Computed values

Al3 Np1 (Pm-3m) | DFT (r2SCAN) | calculated band gap with spin-orbit coupling 0.00 eV
Co3 Pt1 V2 (Cmmm) | DFT (r2SCAN) | calculated band gap with spin-orbit coupling 0.00 eV